1. orthorhombic PrTiN2 (praseodymium titanium nitride) [Pmmn]: r²SCAN superconducting gap variation across the Fermi surface (r2SCAN, SOC-corrected where applicable) 54 %, clean-limit λL (r2SCAN, SOC-corrected where applicable) 71 nm, coherence length ξ of the defect-free superconductor from r2SCAN, with any correction for spin-orbit interaction 26 nm, electron–phonon coupling constant times mean square phonon energy (r2SCAN, including any spin–orbit correction) 1152 meV², logarithmic average phonon frequency ω_log 23.3 meV